First-principles data

| crystal | symmetry | theory | remark | result |
|---|---|---|---|---|
| CuF<sub>6</sub>NiPb | C2/c | r2SCAN+U | - | Ni 3d electron count per atom (filled states) 8.1; occupied Ni 3d band centre relative to the VBM -2.01 eV; F 2p electron count per atom (filled states) 5.7; occupied F 2p band centre relative to the VBM -3.38 eV |
| Ag<sub>2</sub>Au<sub>8</sub>Rh | C2/m | r2SCAN | - | real part of the dielectric function at 633 nm -15; imaginary part of the dielectric function at 633 nm 15 |
| ordered SrMg<sub>0.25</sub>Zn<sub>0.75</sub> | P4/mmm | r2SCAN | - | ΔH<sub>f</sub> -0.1 eV atom⁻¹ |
| ordered TiGe<sub>1.5</sub>Si<sub>0.5</sub> | Pmma | r2SCAN | - | absorption cross section per unit volume of a small sphere in water from 400 to 700 nm 8.4 μm²/μm³; absorption cross section per unit volume of a small sphere in water from 700 to 1350 nm 3.7 μm²/μm³ |
| ClMnS<sub>2</sub>Sb | C2/m | HSE06 | - | calculated smallest direct gap 2.44 eV; calculated E<sub>g</sub>^SOC 2.23 eV |
| Ge<sub>2</sub>Pt<sub>3</sub>Sc | C2/m | r2SCAN | - | resistivity–mean free path product along the worst axis 54.2 ×10⁻¹⁶ Ω m² |
| La<sub>2</sub>MgPd<sub>2</sub> | P4/mbm | r2SCAN | metallic, and in good metals electrons carry most of the heat | bulk modulus divided by modulus of rigidity 2.89; longitudinal wave speed c<sub>L</sub> 3.74 km s⁻¹; shear-wave speed c<sub>s</sub> 1.82 km s⁻¹; average elastic wave velocity v<sub>m</sub> 2.05 km s⁻¹; Debye temp. 208 K; minimum lattice thermal conductivity 0.48 W/(m K) |
| Cu<sub>3</sub>La<sub>3</sub>Zn | Cmcm | r2SCAN | - | electric field gradient V<sub>zz</sub> at Zn -2.99 ×10²¹ V/m²; asymmetry parameter of the electric field gradient at Zn 0.65; magnitude of the Zn quadrupole coupling constant 8.83 MHz; position of the highest-frequency peak in the zinc NQR spectrum 2.48 MHz |
| Ag4AuZn4 | I4/mmm | r2SCAN | metallic, and in good metals electrons carry most of the heat | bulk modulus divided by modulus of rigidity 5.08; longitudinal wave speed c<sub>L</sub> 3.64 km s⁻¹; shear-wave speed c<sub>s</sub> 1.44 km s⁻¹; average elastic wave velocity v<sub>m</sub> 1.63 km s⁻¹; Debye temp. 194 K; minimum lattice thermal conductivity 0.58 W/(m K) |
| Cl<sub>8</sub>H<sub>2</sub>PtSr | P-1 | r2SCAN+rVV10 | - | distance between the nearest hydrogen and chlorine atoms 1.36 Å; distance between the nearest platinum and chlorine atoms 2.33 Å; distance between the nearest strontium and chlorine atoms 2.86 Å |
| Hg<sub>2</sub>Rb<sub>2</sub>STe<sub>2</sub> | C2/m | r2SCAN+SOC | - | E<sub>g</sub> (r2SCAN+SOC) 0.70 eV |
| sodium iron phosphate (NaFePO<sub>4</sub>) | Pnma | r2SCAN+U | - | average Bader volume per Na atom 7.9 Å³; average Bader volume per Fe atom 10.3 Å³; average Bader volume per P atom 2.8 Å³; average Bader volume per O atom 14.2 Å³ |
| NbTi<sub>2</sub> | I4/mmm | r2SCAN | - | ΔH<sub>f</sub> 0.1 eV atom⁻¹ |
| YTaO4 | P21/c | r2SCAN+SOC | - | valence-band spin splitting Δ<sub>v</sub> 0.00 meV; spin-splitting parameter α of the valence band 0.00 eV Å; magnitude of the conduction-band spin splitting 0.00 meV; spin-splitting coefficient α<sub>CB</sub> 0.00 eV Å |
| CaCo<sub>2</sub>Ga | R-3m | r2SCAN | - | electric field gradient V<sub>zz</sub> at Ca -4.98 ×10²¹ V/m²; asymmetry parameter of the electric field gradient at Ca 0.00; magnitude of the Ca quadrupole coupling constant 4.91 MHz; position of the highest-frequency peak in the calcium NQR spectrum 1.05 MHz; electric field gradient V<sub>zz</sub> at Co 2.13 ×10²¹ V/m²; asymmetry parameter of the electric field gradient at Co 0.00 |
| As<sub>8</sub>Ni<sub>3</sub>Rh | P2/m | r2SCAN | - | average Bader charge of Ni 0.09 e; average Bader charge of Rh -0.16 e; average Bader charge of As -0.02 e |
| CsP<sub>2</sub>S<sub>2</sub>Se<sub>5</sub>Y | C2 | r2SCAN+rVV10 | - | electric field gradient V<sub>zz</sub> at P 2.57 ×10²¹ V/m²; asymmetry parameter of the electric field gradient at P 0.22; electric field gradient V<sub>zz</sub> at S 18.5 ×10²¹ V/m²; asymmetry parameter of the electric field gradient at S 0.12; magnitude of the S quadrupole coupling constant 31.0 MHz; position of the highest-frequency peak in the sulfur NQR spectrum 15.5 MHz |
| C21H17NO | Pc | r2SCAN+rVV10 | - | magnitude of the N quadrupole coupling constant 4.34 MHz; position of the highest-frequency peak in the nitrogen NQR spectrum 3.43 MHz |
| EuI<sub>6</sub>Sr<sub>2</sub> | C2/m | r2SCAN+rVV10 | - | net magnetization 0.8 μB per atom |
| AgK<sub>2</sub>S<sub>4</sub>V | Fddd | r2SCAN+rVV10 | - | hole effective mass along the a axis 0.77 mₑ; m<sub>h</sub>* (∥ b) 1.6 mₑ; m*<sub>h</sub>,∥c 3.0 mₑ |
| F<sub>6</sub>NaScV | P4<sub>2</sub>nm | r2SCAN+U | - | Sc 3d electron count per atom (filled states) 1.0; occupied Sc 3d band centre relative to the VBM -6.91 eV; V 3d electron count per atom (filled states) 3.4; occupied V 3d band centre relative to the VBM -0.69 eV; F 2p electron count per atom (filled states) 5.7; occupied F 2p band centre relative to the VBM -6.22 eV |
| Tm2Au2Sn | P42/mnm | r2SCAN | - | Tm 5d contribution to N(E<sub>F</sub>) in states per eV per Tm atom 0.37; Au 5d contribution to N(E<sub>F</sub>) in states per eV per Au atom 0.034; Sn 5s contribution to N(E<sub>F</sub>) in states per eV per Sn atom 0.025; Sn 5p contribution to N(E<sub>F</sub>) in states per eV per Sn atom 0.23 |
| LaMgAuAl2 | Imm2 | r2SCAN | - | real part of the dielectric function at 633 nm -5.5; imaginary part of the dielectric function at 633 nm 22 |
| C<sub>2</sub>TeY<sub>2</sub> | C2/c | r2SCAN | - | DOS(E<sub>F</sub>) (with SOC) 0.20 per eV per atom |